HSE06 ΔSCF on r2SCAN geometries gives the point defect Al$_{\mathrm{i}}$ in alpha-Al$_2$O$_3$ [R$\bar{3}$c] (charge +3, atom: Al with 6 O at 1.85 Å and 2 Al at 2.31 Å, part of the defect) (remark: such values missed their lab check, which had only other elements) an Al 2p BE shift vs. pristine crystal of 1.38 eV. HSE06 ΔSCF on r2SCAN geometries gives a V$_{\mathrm{Al}}$-C$_{\mathrm{N}}$ pair in wurtzite AlN (charge -2, atom: Al with 3 N at 1.88 to 1.95 Å and 1 C at 1.92 Å, 1.9 Å from the defect) (remark: such values missed their lab check, which had only other elements) an Al 2p BE shift vs. pristine crystal of -1.17 eV.